Computed values

When Ga4Bi3As in R3m, No. 160 is calculated with r2SCAN+rVV10 (remark: metallic, and in good metals electrons carry most of the heat), the bulk over shear modulus is 1.85, the longitudinal sound speed is 3.50 km/s, the transverse sound speed is 1.96 km/s, the mean sound speed is 2.18 km/s, the Debye temperature is 211 K and the minimum lattice thermal conductivity is 0.43 W/(m K).
We ran DFT-r2SCAN on Mg5Rh4Bi in P4/mmm, No. 123 and found that its absorption of a small sphere in water (400 to 700 nm) is 24 μm²/μm³ and its absorption of a small sphere in water (700 to 1350 nm) is 4.1 μm²/μm³.